Calculated properties

diamond cubic Si, defect pair of substitutional Sb and a C interstitial defect, Cs geometry, charge q = -1
functional: r²SCAN
⟨d(C–Si)⟩ (defect C, 3 neighbors, 64-site cell, 1 k-point): 1.779 Å
total spin magnetic moment: 0 μ_B